Relaxed structures from a DFT study of Be on Ga's site next to a vacancy of Sb in GaSb (F-43m)

They can include metastable forms and reference structures, such as a clean host or a free molecule. Learned potentials proposed many of the starting structures, and made any amorphous part.

A periodic cell (BeGa127Sb127, charge +2), relaxed in DD-r2SCAN (6.5% exact exchange):
255
Lattice="-12.2437 12.2437 12.2437 12.2437 -12.2437 12.2437 12.2437 12.2437 -12.2437" pbc="T T T"
Sb 10.714 10.72 -10.711
Ga 9.198 9.18 -9.182
Ga 9.18 15.299 -9.179
Sb 7.661 10.71 -7.654
Ga 9.196 6.122 -6.121
Ga 6.135 9.175 -6.13
Ga 12.252 9.184 -6.118
Ga 9.192 12.237 -6.125
Sb 4.592 4.59 -4.59
Sb 16.84 4.597 -4.594
Sb 7.659 7.65 -4.594
Sb 13.778 7.65 -4.594
Sb 10.719 10.714 -4.591
Sb 7.666 13.782 -4.6
Sb 4.598 16.842 -4.594
Ga 9.198 3.062 -3.063
Ga 15.319 3.076 -3.05
Ga 6.135 6.113 -3.069
Ga 12.252 6.125 -3.059
Ga 9.195 9.176 -3.067
Ga 6.155 12.226 -3.086
Ga 9.179 15.305 -3.045
Ga 3.061 21.424 -3.045
Sb 4.641 13.834 -1.555
Sb 1.59 16.885 -1.555
Sb 4.592 1.531 -1.527
Sb 10.714 1.532 -1.523
Sb 16.838 1.533 -1.526
Sb 7.661 4.589 -1.533
Sb 13.777 4.595 -1.526
Sb 19.894 4.59 -1.531
Sb 4.599 7.642 -1.531
Sb 10.719 7.652 -1.53
Sb 16.834 7.651 -1.531
Sb 7.668 10.713 -1.531
Sb 7.646 16.837 -1.515
Sb 4.593 19.89 -1.515
Ga 3.385 11.931 -0.312
Ga 3.063 0.001 0.005
Ga 9.183 0 0.004
Ga 15.307 0.004 0.001
Ga 21.427 0.004 0
Ga -0.001 3.056 0
Ga 6.13 3.057 -0.004
Ga 12.248 3.064 0.001
Ga 18.368 3.062 0.004
Ga 3.073 6.098 -0.01
Ga 9.192 6.118 -0.006
Ga 15.305 6.125 0.004
Ga 0.01 9.124 0.011
Ga 6.155 9.157 -0.017
Ga 12.247 9.184 0
Ga 9.198 12.244 0.001
Ga 0 21.443 0.001
Ga 6.136 15.341 0.07
Ga 3.097 18.381 0.07
Sb 4.595 -1.526 1.534
Sb 10.71 -1.533 1.532
Sb 16.835 -1.528 1.531
Sb 1.53 1.53 1.531
Sb 7.654 1.531 1.531
Sb 13.774 1.531 1.53
Sb 19.897 1.531 1.531
Sb 4.598 4.583 1.531
Sb 10.716 4.592 1.531
Sb 16.834 4.591 1.53
Sb 1.532 7.611 1.533
Sb 7.666 7.644 1.539
Sb 13.774 7.654 1.531
Sb 10.72 10.714 1.533
Sb 7.677 13.779 1.536
Sb 1.535 19.921 1.536
Sb 4.641 10.688 1.591
Sb 4.532 16.777 1.608
Sb -1.556 16.885 1.591
Ga 3.075 -3.051 3.076
Ga 9.18 -3.063 3.063
Ga 0.004 0.001 3.064
Ga 6.124 0.003 3.062
Ga 12.243 0 3.056
Ga 18.373 -0.004 3.058
Ga 3.06 3.058 3.061
Ga 9.18 3.065 3.055
Ga 15.304 3.061 3.058
Ga -0.011 6.098 3.074
Ga 6.121 6.119 3.058
Ga 12.239 6.13 3.058
Ga 18.357 6.114 3.069
Ga 3.05 9.136 3.051
Ga 9.179 9.199 3.062
Ga 15.298 9.181 3.065
Ga 6.136 12.313 3.097
Ga 0.069 18.381 3.097
Ga 6.116 18.36 3.056
Ga -0.313 11.931 3.386
Be 3.393 15.638 3.394
Sb 4.532 13.851 4.533
Sb 1.607 16.777 4.533
Sb 4.596 -4.594 4.597
Sb 10.712 -4.593 4.59
Sb 16.836 -4.591 4.59
Sb 1.533 -1.526 4.595
Sb 7.651 -1.531 4.59
Sb 13.774 -1.534 4.583
Sb -1.528 1.531 4.593
Sb 4.59 1.53 4.591
Sb 10.71 1.531 4.583
Sb 16.842 1.531 4.583
Sb -4.591 4.59 4.593
Sb 1.531 4.583 4.599
Sb 7.653 4.593 4.59
Sb 13.774 4.598 4.584
Sb -1.532 7.642 4.6
Sb 4.598 7.65 4.599
Sb 10.709 7.662 4.589
Sb 1.59 10.688 4.642
Sb 7.646 10.729 4.594
Sb -1.556 13.834 4.642
Sb -4.595 16.842 4.599
Sb -1.515 19.89 4.594
Ga 9.185 -6.12 6.125
Ga 6.124 -3.059 6.124
Ga 12.247 -3.063 6.112
Ga 3.061 0.003 6.125
Ga 9.181 0.003 6.112
Ga 15.317 -0.011 6.098
Ga -0.005 3.057 6.13
Ga 6.114 3.069 6.114
Ga 12.233 3.074 6.098
Ga 18.365 3.058 6.119
Ga -3.07 6.113 6.136
Ga 3.058 6.119 6.122
Ga 9.174 6.135 6.113
Ga 15.301 6.122 6.119
Ga -6.131 9.175 6.136
Ga 6.121 9.196 6.122
Ga 12.237 9.192 6.118
Ga 3.097 12.313 6.137
Ga 9.184 12.252 6.125
Ga 0.069 15.341 6.137
Ga 6.116 15.3 6.117
Ga 3.056 18.36 6.117
Ga -0.018 9.157 6.156
Ga -3.087 12.227 6.156
Sb 13.767 -4.604 7.64
Sb 10.706 -1.537 7.642
Sb 16.842 -1.531 7.642
Sb 7.639 1.524 7.64
Sb 13.776 1.533 7.611
Sb 10.712 4.599 7.642
Sb 7.649 7.66 7.65
Sb 13.782 7.667 7.644
Sb 4.593 10.729 7.646
Sb -1.516 16.837 7.646
Sb 10.712 -7.653 7.652
Sb 7.653 -4.591 7.653
Sb 4.59 -1.531 7.652
Sb 1.53 1.53 7.654
Sb -1.534 4.589 7.662
Sb 4.59 4.593 7.653
Sb -4.595 7.65 7.66
Sb 1.538 7.644 7.667
Sb -7.655 10.71 7.662
Sb -1.531 10.713 7.669
Sb 10.713 10.719 7.653
Sb -4.601 13.782 7.667
Sb 1.535 13.779 7.678
Sb 7.649 13.778 7.65
Ga 15.331 -3.096 9.148
Ga 12.254 0.01 9.124
Ga 9.147 3.088 9.148
Ga 15.293 3.05 9.136
Ga 9.18 -9.18 9.181
Ga 6.124 -6.119 9.185
Ga 12.246 -6.132 9.181
Ga 3.063 -3.063 9.181
Ga 9.181 -3.062 9.182
Ga 0.003 0 9.184
Ga 6.111 0.003 9.181
Ga 3.054 3.065 9.181
Ga -6.122 6.122 9.197
Ga -0.007 6.118 9.192
Ga 6.112 6.135 9.175
Ga 12.226 6.156 9.157
Ga -3.068 9.176 9.195
Ga 3.061 9.199 9.18
Ga 9.176 9.195 9.177
Ga -6.126 12.237 9.193
Ga 0 12.244 9.199
Ga 6.124 12.252 9.185
Ga -9.18 15.299 9.181
Sb 10.71 -10.712 10.711
Sb 13.774 -7.661 10.71
Sb 10.706 -4.602 10.707
Sb 13.73 -1.568 10.676
Sb 1.531 -1.533 10.711
Sb 7.641 -1.537 10.707
Sb -1.524 1.532 10.714
Sb 4.582 1.531 10.71
Sb 10.675 1.487 10.676
Sb 1.531 4.592 10.716
Sb 7.641 4.599 10.712
Sb -1.531 7.652 10.719
Sb 4.588 7.661 10.71
Sb 10.712 7.669 10.713
Sb -10.712 10.72 10.715
Sb -4.592 10.714 10.719
Sb 1.532 10.714 10.72
Sb 7.652 10.719 10.714
Ga 11.931 3.386 11.931
Ga 9.181 -6.132 12.247
Ga 6.111 -3.063 12.247
Ga 3.055 -0.001 12.243
Ga 0 3.064 12.248
Ga 6.097 3.074 12.233
Ga 3.057 6.13 12.24
Ga 9.156 6.156 12.227
Ga -0.001 9.184 12.248
Ga 6.117 9.192 12.238
Ga 9.124 0.011 12.254
Ga -3.06 6.125 12.252
Ga -6.119 9.184 12.252
Sb 10.675 -1.568 13.731
Sb 10.71 -7.661 13.775
Sb 7.639 -4.604 13.768
Sb 4.582 -1.534 13.775
Sb 1.53 1.531 13.775
Sb 7.611 1.533 13.777
Sb -1.527 4.595 13.777
Sb 4.583 4.598 13.775
Sb -4.595 7.65 13.778
Sb 1.53 7.654 13.775
Sb 7.643 7.666 13.782
Ga 9.148 -3.096 15.332
Ga 0 0.004 15.308
Ga 6.097 -0.011 15.318
Ga -3.051 3.076 15.32
Ga 3.057 3.061 15.305
Ga 9.136 3.05 15.294
Ga 0.003 6.125 15.306
Ga 6.118 6.122 15.302
Ga 3.064 9.181 15.299
Sb 4.59 -4.59 16.837
Sb 1.53 -1.528 16.836
Sb 7.641 -1.531 16.843
Sb -1.527 1.533 16.839
Sb 4.583 1.531 16.842
Sb -4.594 4.597 16.841
Sb 1.529 4.591 16.835
Ga 3.057 -0.004 18.374
Ga 0.003 3.062 18.369
Ga 6.118 3.058 18.366
Ga 3.068 6.114 18.358
Sb 1.53 1.531 19.898
Ga -0.001 0.004 21.428

A periodic cell (BeGa127Sb127), relaxed in DD-r2SCAN (6.5% exact exchange):
255
Lattice="-12.2437 12.2437 12.2437 12.2437 -12.2437 12.2437 12.2437 12.2437 -12.2437" pbc="T T T"
Ga 9.181 9.184 -9.182
Sb 10.715 7.657 -7.651
Sb 7.65 10.715 -7.651
Ga 9.188 6.124 -6.12
Ga 15.307 6.121 -6.123
Ga 12.24 9.192 -6.12
Ga 9.176 12.248 -6.119
Ga 6.129 15.307 -6.108
Sb 10.716 4.593 -4.587
Sb 16.826 4.591 -4.582
Sb 7.649 7.649 -4.594
Sb 13.767 7.649 -4.594
Sb 10.703 10.714 -4.587
Sb 7.664 13.774 -4.567
Ga 9.181 3.062 -3.059
Ga 15.299 3.059 -3.051
Ga 6.119 6.118 -3.063
Ga 12.24 6.124 -3.052
Ga 9.166 9.182 -3.061
Ga 6.097 12.245 -3.073
Ga 12.205 12.275 -3.063
Sb 7.601 10.693 -1.55
Sb 13.721 10.683 -1.561
Sb 10.712 1.528 -1.528
Sb 7.65 4.592 -1.529
Sb 13.77 4.592 -1.521
Sb 4.578 7.64 -1.533
Sb 10.703 7.656 -1.53
Sb 4.581 13.779 -1.532
Sb 7.649 16.828 -1.519
Ga 6.12 3.058 -0.001
Ga 12.238 3.06 0.008
Ga 18.369 3.061 -0.004
Ga 3.052 6.11 -0.002
Ga 9.176 6.124 0.004
Ga 15.302 6.122 0.008
Ga 0.005 9.176 -0.001
Ga 6.097 9.17 0.002
Ga 12.205 9.18 0.031
Ga 3.056 12.241 -0.002
Ga 9.132 12.204 -0.039
Ga 6.117 15.295 0.01
Ga 3.059 18.375 -0.011
Sb 22.956 -1.528 1.528
Sb 1.536 1.53 1.529
Sb 7.652 1.529 1.53
Sb 13.779 1.529 1.53
Sb 19.895 1.53 1.53
Sb -1.529 4.588 1.532
Sb 4.597 4.597 1.531
Sb 10.708 4.594 1.536
Sb 16.839 4.593 1.533
Sb 1.531 7.646 1.534
Sb 7.664 7.676 1.531
Sb 13.773 7.662 1.53
Sb -1.52 10.708 1.536
Sb 4.581 10.712 1.536
Sb 10.728 10.79 1.515
Sb 1.527 13.774 1.53
Sb 7.658 13.775 1.531
Sb -1.522 16.843 1.527
Sb 4.582 16.839 1.525
Sb 1.531 19.904 1.526
Ga 3.056 -3.051 3.06
Ga -0.005 0.008 3.06
Ga 6.125 -0.004 3.061
Ga 12.242 -0.005 3.054
Ga 18.363 -0.002 3.059
Ga 3.063 3.066 3.063
Ga 9.175 3.062 3.067
Ga 15.307 3.062 3.066
Ga -0.002 6.12 3.066
Ga 6.129 6.136 3.064
Ga 12.242 6.13 3.059
Ga -3.06 9.192 3.073
Ga 3.056 9.178 3.07
Ga 9.204 9.226 3.055
Ga 15.247 9.229 3.081
Ga 0.007 12.233 3.077
Ga 6.117 12.253 3.052
Ga -3.043 15.316 3.072
Ga 3.059 15.305 3.062
Ga 0.005 18.374 3.06
Ga 6.106 18.374 3.058
Sb 4.582 -4.582 4.591
Sb 1.526 -1.521 4.593
Sb 7.661 -1.539 4.586
Sb 13.771 -1.538 4.581
Sb -1.536 1.536 4.594
Sb 4.595 1.532 4.593
Sb 10.715 1.532 4.588
Sb 16.841 1.531 4.597
Sb -4.595 4.6 4.6
Sb 1.53 4.59 4.599
Sb 7.649 4.6 4.6
Sb 13.774 4.599 4.59
Sb -1.531 7.647 4.606
Sb 4.588 7.649 4.603
Sb 10.723 7.684 4.577
Sb 1.525 10.684 4.622
Sb 7.649 10.724 4.584
Sb -1.522 13.771 4.6
Sb 4.582 13.768 4.595
Sb -4.584 16.839 4.596
Sb 1.528 16.836 4.593
Sb 7.612 16.852 4.609
Ga 12.267 9.321 5.989
Ga 6.129 -3.064 6.118
Ga 12.245 -3.074 6.112
Ga 18.362 -3.063 6.119
Ga 3.059 0.008 6.122
Ga 9.189 -0.006 6.116
Ga 15.295 -0.003 6.111
Ga -0.002 3.059 6.13
Ga 6.109 3.068 6.137
Ga 12.242 3.066 6.12
Ga -3.055 6.116 6.142
Ga 3.057 6.116 6.142
Ga 9.189 6.142 6.116
Ga 15.3 6.142 6.116
Ga 6.123 9.186 6.122
Ga -3.055 12.238 6.13
Ga 3.059 12.232 6.131
Ga 9.218 12.256 6.07
Ga 0.005 15.304 6.131
Ga 6.106 15.302 6.13
Ga 0.005 9.134 6.174
Sb 13.776 -4.603 7.641
Sb 4.597 -1.526 7.648
Sb 10.721 -1.535 7.645
Sb 16.822 -1.533 7.64
Sb 7.665 1.54 7.648
Sb 13.775 1.534 7.646
Sb 10.713 4.605 7.647
Sb 16.831 4.602 7.649
Sb 13.763 7.733 7.575
Sb 10.725 10.733 7.623
Sb -4.59 13.774 7.649
Sb 7.671 13.773 7.624
Sb 7.656 -4.592 7.652
Sb 1.53 1.53 7.662
Sb -1.521 4.577 7.684
Sb 4.571 4.583 7.685
Sb 1.52 7.575 7.733
Sb -4.594 7.654 7.654
Sb 7.649 7.654 7.654
Sb -1.527 10.7 7.665
Sb 4.587 10.698 7.663
Sb 1.531 13.769 7.66
Ga 12.249 6.174 9.134
Ga 6.129 -6.126 9.18
Ga 12.245 -6.132 9.17
Ga 3.081 -3.078 9.165
Ga 9.196 -3.068 9.176
Ga 15.301 -3.07 9.174
Ga 6.151 -0.014 9.171
Ga 12.248 -0.001 9.176
Ga -3.039 3.055 9.226
Ga 3.003 3.081 9.23
Ga 9.184 3.073 9.192
Ga 15.3 3.07 9.178
Ga -6.12 6.122 9.186
Ga 6.115 6.123 9.193
Ga -3.052 9.163 9.194
Ga 3.061 9.154 9.203
Ga 9.191 9.194 9.163
Ga -6.132 12.24 9.164
Ga 0.002 12.237 9.192
Ga 6.135 12.241 9.167
Ga 0.023 5.989 9.321
Sb 7.661 -7.658 10.705
Sb 13.771 -7.663 10.706
Sb 4.597 -4.596 10.718
Sb 10.721 -4.599 10.709
Sb 7.676 -1.53 10.714
Sb 13.773 -1.536 10.708
Sb 10.724 1.536 10.708
Sb 4.635 1.582 10.699
Sb 7.644 4.593 10.727
Sb 13.768 4.622 10.684
Sb -1.519 7.623 10.733
Sb 4.566 7.607 10.742
Sb -7.657 7.663 10.698
Sb 10.717 7.665 10.7
Sb -4.595 10.706 10.704
Sb 1.532 10.702 10.72
Sb 7.648 10.704 10.706
Sb -7.651 13.773 10.707
Sb 4.6 13.771 10.706
Sb 10.711 13.769 10.707
Sb -1.516 1.515 10.791
Sb 1.46 4.361 10.961
Ga 3.318 -0.26 11.984
Ga 12.242 -9.19 12.239
Ga 9.189 -6.127 12.238
Ga 6.151 -3.073 12.23
Ga 9.206 0.002 12.246
Ga 12.251 3.077 12.233
Ga 9.189 6.129 12.238
Ga -6.109 9.166 12.241
Ga 6.112 9.164 12.24
Ga 12.246 9.191 12.237
Ga -9.177 12.24 12.239
Ga -3.066 12.238 12.24
Ga 3.067 12.238 12.24
Ga 9.177 12.24 12.238
Ga 6.131 3.09 12.314
Ga 3.044 6.043 12.279
Ga -3.026 6.07 12.256
Ga 0.008 9.166 12.256
Ga 0.063 2.577 12.72
Sb 7.665 -4.596 13.784
Sb 4.635 -1.545 13.826
Sb 7.685 1.535 13.779
Sb -1.495 4.516 13.801
Sb -4.572 7.624 13.774
Sb 1.533 7.629 13.781
Sb 7.654 7.649 13.774
Sb -7.643 10.706 13.771
Sb -1.532 10.706 13.769
Sb 4.592 10.706 13.773
Sb 4.539 4.531 13.857
Ga 0.063 0.476 14.821
Ga 9.175 -9.177 15.306
Ga 6.109 -6.107 15.312
Ga 6.131 0.07 15.334
Ga -3.097 3.095 15.339
Ga 0.025 6.076 15.314
Ga 6.121 6.11 15.296
Ga -3.049 9.164 15.303
Ga 3.063 9.168 15.301
Be 3.375 3.369 15.613
Sb 1.46 -1.283 16.605
Sb 4.571 -4.559 16.827
Sb 7.644 -1.517 16.837
Sb -1.495 1.557 16.76
Sb 4.539 1.613 16.775
Sb 1.606 4.525 16.769
Sb -1.517 7.626 16.827
Sb 4.596 7.644 16.835
Ga 3.044 0.036 18.287
Ga 0.025 3.071 18.32
Ga 3.051 6.102 18.346
Ga 6.115 -3.051 18.367
Ga 6.121 3.052 18.354
Ga -3.062 6.118 18.362
Sb 4.566 -1.502 19.851
Sb 1.533 1.537 19.873
Sb -1.517 4.583 19.87
Sb 4.596 4.591 19.888
Ga 3.061 -3.041 21.398
Ga 0.008 0.012 21.41
Ga -3.049 3.059 21.408
Ga 3.063 3.057 21.412
Sb 1.532 -1.524 22.946

A periodic cell (BeGa127Sb127, charge +2), relaxed in r2SCAN:
255
Lattice="-12.2643 12.2643 12.2643 12.2643 -12.2643 12.2643 12.2643 12.2643 -12.2643" pbc="T T T"
Sb 10.732 10.738 -10.729
Ga 9.214 9.195 -9.197
Ga 9.196 15.325 -9.194
Sb 7.674 10.728 -7.667
Ga 9.212 6.132 -6.132
Ga 6.145 9.19 -6.141
Ga 12.273 9.2 -6.129
Ga 9.207 12.258 -6.135
Sb 4.6 4.598 -4.598
Sb 16.868 4.605 -4.602
Sb 7.673 7.662 -4.602
Sb 13.801 7.662 -4.602
Sb 10.737 10.732 -4.599
Sb 7.679 13.806 -4.607
Sb 4.606 16.871 -4.602
Ga 9.214 3.067 -3.069
Ga 15.345 3.081 -3.056
Ga 6.145 6.123 -3.074
Ga 12.273 6.135 -3.064
Ga 9.21 9.192 -3.073
Ga 6.165 12.247 -3.091
Ga 9.195 15.331 -3.049
Ga 3.066 21.46 -3.05
Sb 4.648 13.857 -1.558
Sb 1.592 16.913 -1.558
Sb 4.6 1.534 -1.53
Sb 10.732 1.535 -1.526
Sb 16.866 1.536 -1.529
Sb 7.674 4.597 -1.536
Sb 13.8 4.603 -1.529
Sb 19.928 4.598 -1.534
Sb 4.607 7.654 -1.534
Sb 10.737 7.665 -1.532
Sb 16.862 7.664 -1.534
Sb 7.681 10.731 -1.533
Sb 7.658 16.866 -1.517
Sb 4.601 19.923 -1.517
Ga 3.387 11.955 -0.309
Ga 3.069 0.001 0.005
Ga 9.198 0 0.004
Ga 15.333 0.004 0.001
Ga 21.463 0.004 0
Ga -0.001 3.061 0
Ga 6.14 3.063 -0.004
Ga 12.268 3.069 0.001
Ga 18.399 3.067 0.004
Ga 3.078 6.108 -0.01
Ga 9.207 6.129 -0.006
Ga 15.331 6.135 0.004
Ga 0.01 9.14 0.01
Ga 6.165 9.173 -0.017
Ga 12.268 9.199 0
Ga 9.214 12.265 0.001
Ga 0 21.479 0.001
Ga 6.146 15.366 0.07
Ga 3.101 18.411 0.07
Sb 4.602 -1.529 1.536
Sb 10.728 -1.535 1.535
Sb 16.864 -1.53 1.534
Sb 1.533 1.533 1.534
Sb 7.666 1.533 1.534
Sb 13.797 1.534 1.533
Sb 19.931 1.533 1.533
Sb 4.606 4.591 1.534
Sb 10.734 4.6 1.534
Sb 16.863 4.599 1.532
Sb 1.535 7.624 1.536
Sb 7.679 7.657 1.541
Sb 13.797 7.667 1.533
Sb 10.738 10.732 1.535
Sb 7.69 13.802 1.538
Sb 1.537 19.955 1.538
Sb 4.648 10.706 1.593
Sb 4.539 16.804 1.611
Sb -1.558 16.913 1.593
Ga 3.08 -3.056 3.081
Ga 9.196 -3.068 3.069
Ga 0.004 0.001 3.069
Ga 6.134 0.003 3.067
Ga 12.263 0 3.061
Ga 18.405 -0.004 3.063
Ga 3.065 3.063 3.066
Ga 9.196 3.07 3.06
Ga 15.33 3.066 3.064
Ga -0.011 6.108 3.079
Ga 6.132 6.129 3.064
Ga 12.26 6.141 3.063
Ga 18.388 6.125 3.075
Ga 3.055 9.152 3.056
Ga 9.195 9.215 3.067
Ga 15.324 9.196 3.07
Ga 6.146 12.334 3.102
Ga 0.069 18.411 3.102
Ga 6.126 18.391 3.061
Ga -0.31 11.955 3.388
Be 3.399 15.664 3.4
Sb 4.539 13.875 4.539
Sb 1.61 16.804 4.539
Sb 4.604 -4.602 4.605
Sb 10.73 -4.6 4.598
Sb 16.864 -4.598 4.598
Sb 1.535 -1.529 4.603
Sb 7.663 -1.534 4.598
Sb 13.797 -1.536 4.591
Sb -1.531 1.534 4.6
Sb 4.598 1.532 4.599
Sb 10.728 1.533 4.591
Sb 16.87 1.534 4.591
Sb -4.599 4.598 4.601
Sb 1.533 4.591 4.606
Sb 7.665 4.6 4.598
Sb 13.798 4.606 4.591
Sb -1.535 7.654 4.608
Sb 4.606 7.662 4.607
Sb 10.728 7.675 4.597
Sb 1.592 10.706 4.649
Sb 7.658 10.747 4.601
Sb -1.558 13.857 4.649
Sb -4.603 16.871 4.607
Sb -1.518 19.923 4.601
Ga 9.2 -6.13 6.135
Ga 6.134 -3.064 6.135
Ga 12.267 -3.068 6.122
Ga 3.066 0.004 6.135
Ga 9.196 0.003 6.122
Ga 15.342 -0.011 6.109
Ga -0.005 3.063 6.141
Ga 6.124 3.074 6.125
Ga 12.253 3.079 6.109
Ga 18.396 3.063 6.13
Ga -3.075 6.123 6.146
Ga 3.063 6.129 6.133
Ga 9.19 6.146 6.123
Ga 15.327 6.132 6.129
Ga -6.142 9.19 6.146
Ga 6.132 9.212 6.132
Ga 12.257 9.208 6.129
Ga 3.101 12.334 6.147
Ga 9.199 12.273 6.135
Ga 6.126 15.325 6.126
Ga 0.069 15.366 6.147
Ga 3.06 18.391 6.126
Ga -0.018 9.173 6.166
Ga -3.092 12.247 6.166
Sb 13.799 1.536 7.624
Sb 10.73 -7.666 7.664
Sb 7.665 -4.598 7.666
Sb 13.791 -4.611 7.653
Sb 4.597 -1.534 7.664
Sb 10.724 -1.54 7.655
Sb 16.871 -1.534 7.655
Sb 1.533 1.533 7.667
Sb 7.652 1.527 7.653
Sb -1.537 4.597 7.675
Sb 4.597 4.6 7.666
Sb 10.73 4.607 7.655
Sb -4.603 7.662 7.674
Sb 1.541 7.657 7.68
Sb 7.662 7.673 7.663
Sb 13.805 7.679 7.657
Sb -7.668 10.728 7.675
Sb -1.534 10.731 7.682
Sb 4.601 10.747 7.659
Sb 10.731 10.738 7.665
Sb -4.608 13.806 7.68
Sb 1.537 13.802 7.691
Sb 7.662 13.802 7.663
Sb -1.518 16.866 7.659
Ga 12.274 0.01 9.14
Ga 9.196 -9.196 9.197
Ga 6.134 -6.13 9.201
Ga 12.267 -6.143 9.197
Ga 3.068 -3.068 9.197
Ga 9.196 -3.068 9.197
Ga 15.357 -3.1 9.164
Ga 0.003 0 9.199
Ga 6.121 0.003 9.197
Ga 3.06 3.07 9.197
Ga 9.164 3.093 9.164
Ga 15.319 3.056 9.152
Ga -6.133 6.132 9.212
Ga -0.007 6.129 9.208
Ga 6.123 6.146 9.19
Ga 12.246 6.166 9.173
Ga -3.073 9.192 9.211
Ga 3.066 9.215 9.195
Ga 9.191 9.211 9.192
Ga -6.136 12.258 9.208
Ga 0 12.265 9.215
Ga 6.135 12.273 9.2
Ga -9.195 15.325 9.196
Sb 10.728 -10.73 10.729
Sb 13.797 -7.674 10.728
Sb 10.724 -4.61 10.724
Sb 13.753 -1.57 10.694
Sb 1.534 -1.535 10.729
Sb 7.654 -1.54 10.724
Sb -1.527 1.535 10.733
Sb 4.59 1.533 10.728
Sb 10.694 1.489 10.694
Sb 1.533 4.6 10.734
Sb 7.654 4.607 10.73
Sb -1.533 7.665 10.738
Sb 4.596 7.675 10.728
Sb 10.73 7.682 10.731
Sb -10.73 10.738 10.733
Sb -4.6 10.732 10.738
Sb 1.534 10.732 10.739
Sb 7.664 10.738 10.732
Ga 11.955 3.387 11.955
Ga 9.172 6.166 12.247
Ga 9.196 -6.143 12.268
Ga 6.121 -3.068 12.268
Ga 3.06 0 12.264
Ga 9.139 0.01 12.275
Ga 0 3.069 12.269
Ga 6.108 3.079 12.254
Ga -3.065 6.135 12.274
Ga 3.062 6.141 12.26
Ga -6.13 9.2 12.274
Ga -0.001 9.199 12.269
Ga 6.128 9.208 12.258
Sb 10.728 -7.674 13.798
Sb 7.652 -4.612 13.792
Sb 10.694 -1.57 13.754
Sb 4.59 -1.536 13.798
Sb 1.532 1.534 13.798
Sb 7.624 1.536 13.8
Sb -1.53 4.603 13.801
Sb 4.591 4.606 13.798
Sb -4.602 7.663 13.802
Sb 1.533 7.667 13.798
Sb 7.656 7.679 13.806
Ga 0 0.004 15.334
Ga 6.108 -0.011 15.343
Ga -3.057 3.081 15.346
Ga 3.063 3.066 15.331
Ga 9.151 3.056 15.32
Ga 0.003 6.135 15.331
Ga 6.129 6.132 15.328
Ga 3.069 9.196 15.325
Ga 9.164 -3.1 15.358
Sb 4.597 -4.598 16.865
Sb 1.533 -1.53 16.865
Sb 7.654 -1.534 16.872
Sb -1.53 1.536 16.867
Sb 4.591 1.534 16.871
Sb -4.603 4.605 16.869
Sb 1.532 4.599 16.863
Ga 3.062 -0.004 18.405
Ga 0.003 3.067 18.4
Ga 6.129 3.063 18.397
Ga 3.074 6.125 18.389
Sb 1.533 1.533 19.932
Ga -0.001 0.004 21.464
